Calculated properties

Compound; Case; Functional; Remark; Result
gaseous La(allyl)3; name: tris(allyl)lanthanum; ωB97M-V without VV10//ωB97X-D3(BJ); -; dipole moment 1.40 D
regular Si-O bond near the Al2O3/Si(001) interface; 0.0 Å into the Si from interface 1, the upper (001) face of Si against Al2O3, total charge 0, reaction: Si-O + HF → Si-F + H-O; HSE06; "one path at one site in one model; not checked against measurements"; "ΔE‡ (forward) 2.37 eV; reverse energy barrier 1.00 eV; E_FS − E_IS 1.37 eV"
N on O's site with added H near the interface of amorphous Al2O3 on amorphous InGa3Zn2O8; 6.3 Å into the amorphous InGa3Zn2O8 from interface 1; HSE06; "one site in one model; the passivant doesn't stay bonded at the defect; includes a wider rearrangement of the stack; an unsure charge correction; this method missed its lab check"; thermodynamic transition level ε(+6/+5) relative to the valence band maximum of amorphous InGa3Zn2O8 1.64 eV
amorphous InGaZnO4 with 6.9 × 10¹⁴ OH groups/cm²; "reaction O-H* + O-TiCl3* → (O)2TiCl2* + HCl (later ligand exchange; following O-H* + TiCl4 → O-TiCl3* + HCl; the grafted Ti is bonded to one O and one OH of the surface), in-plane supercell area of 1.16 nm²"; rev-vdW-DF2//r²SCAN+rVV10; "r2SCAN+rVV10 missed its lab check on barriers; one patch of a glass that a learned potential made"; "activation energy 0.60 eV; transition-state energy relative to the adsorbed products 0.28 eV; overall activation energy (maximum energy increase from any state to any later state, including desorption) 0.69 eV"
CH2 adsorbed on Ru(0001) already carrying 2.9 PF3 adsorbates per square nanometre; in-plane cell area 1.02 nm²; rev-vdW-DF2; -; "total net Bader charge summed over the adsorbate atoms -0.41 e; change in work function due to adsorption -0.16 eV; harmonic ν_max of the adsorbate 2960 cm-1"
bare anatase TiO2(101); recoil ejection of O from the surface, T = 0 K, cell area A = 1.16 nm², outward recoil ⊥ surface, outermost O bound to 2 substrate Ti atoms; PBEsol on r²SCAN geometries; not checked against measurements; vertical dissociation energy for removing a neutral oxygen atom at fixed geometry 8.99 eV
Si(CH3)2(CHCH2) on the Al/Cu-terminated (101) facet of the θ phase of CuAl2; -; rev-vdW-DF2; -; "minimum bond length from adsorbed-species carbon to surface aluminum 2.01 Å; minimum bond length from adsorbed-species silicon to surface copper 2.55 Å; minimum bond length from adsorbed-species silicon to surface aluminum 2.65 Å; intramolecular C–C bond length of the adsorbed species 1.54 Å; longest C–Si bond in the adsorbed species 1.90 Å"
surface reaction SiH3N(CH3)2* → SiH2N(CH3)2* + H* over Si-terminated CoSi2(111) with a preadsorbed cyclopentadienyl density of 4.0 per nm²; in-plane cell area 1.49 nm²; r²SCAN+rVV10//rev-vdW-DF2; "the same calculation in rev-vdW-DF2 missed its lab check on clean surfaces' barriers; the layer has a lower arrangement that the search missed; the saddle has no imaginary mode on a rigid slab; the layer rearranges into a higher form than its reference, and a lower one may exist; the clean surface was searched harder than the layer; it binds differently on the clean surface; the clean surface's cell may differ in width; the clean surface's value is doubtful"; ΔΔE_TS (covered − clean, each vs. gas phase) 1.38 eV
bare Cu(111) slab; "C atom (bonded to 3 H and In; one of 2 alike) of intact adsorbed (3-dimethylaminopropyl)dimethylindium, at a coverage of 1.14/nm²"; PBEsol ΔSCF on r²SCAN+rVV10 geometries; "its lab check passed, but had no case like this; partly dissociated, with a bond stretched by over 18%; at best metastable, as a reacted form is lower"; C 1s BE (vs. E_F, one-point calibration to experiment) 282.81 eV
3C-silicon carbide; vacancy–P complex (Vac_{Si}–P_{Si}), 3C polytype, charge 0, Cs symmetry, atom: the defect's P, with 4 C as neighbours; r²SCAN; the ground state's spin is unsure; "single-atom spring constant k_max along the stiffest direction with all other atoms clamped 31.8 eV/Å²; middle eigenvalue of the on-site force-constant matrix with all other atoms held fixed 29.9 eV/Å²; smallest eigenvalue of the on-site force-constant matrix with all other atoms held fixed 26.3 eV/Å²"
Mg_4 on single-layer MoTe2; unreacted with the surface; GGA-PBEsol; the same calculation in r2SCAN+rVV10 missed its lab check; heaped or upright minus flat-lying energy difference 0.27 eV
adsorbate-free Rh(111) surface; ordered monolayer of the phosphonic acid C6H6F9O3P (R-PO(OH)2 → RPO3H* + ½ H2, R = 1H,1H,2H,2H-perfluorohexyl), 1-molecule cell, 2.68 molecules/nm²; rev-vdW-DF2; this kind of calculation missed its lab check; SAM thickness (uncoated surface's top atom to molecules' top atom, H atoms excluded) 9.1 Å